Crystal & Symmetry & Functional & Formation energy from the elements [eV/atom] \\
\hline
AlN$_5$Sr$_3$W & P2$_1$/c & r²SCAN & -1.24 \\